DFT results

Mn2TeCl2 [I-4m2], (001) surface by r2SCAN+rVV10 → E$_{surf}$ 0.14 J/m²
Bi$_{2}$SnTe$_{5}$ [P1, triclinic] by r2SCAN+rVV10 → heat of formation -0.23 eV per atom
RbAgFeF$_{6}$ [I$\bar{4}$m2, tetragonal] by r2SCAN+U (remark: the magnetic order is undecided) → maximum local magnetic moment 3.95 μ_B, μ_0M_s 0.00 T, energy by which FM order is favored over the best competing order 0.0 meV per magnetic atom
antifluorite Rb$_{2}$O [Fm$\bar{3}$m, cubic] by the relaxation of a second structure type (r2SCAN) → ΔE$_{g}$^DFT (initial phase → rutile phase) -1.33 eV, volume change on transformation to the rutile structure 17.9 %